Cs2SnP2Se6 [P21/c] by r2SCANh => cell parameter a 10.224 Å, cell parameter along the b axis 13.021 Å, c lattice constant 11.482 Å, lattice parameter β 94.49 deg